Calculated properties

HSEsol predicts that the (100) surface plane of NaCaClBr2 in Cmcm (6.2 Å film) has an electron affinity of 1.64 eV. DFT (r2SCAN) predicts that the (010) surface plane of CsAuS in Cmcm (8.4 Å film) has an electron affinity of 1.87 eV.